Formula	Method	Remark	Segregation energy relative to the same defect in bulk CuAl2 (negative = favourable) [eV]
diffusion of the pair of substitutional Cl and a vacancy on Al sites along the (112)[1-10] symmetric tilt grain boundary in θ-CuAl2	GGA-PBEsol	not checked against measurements	-1.08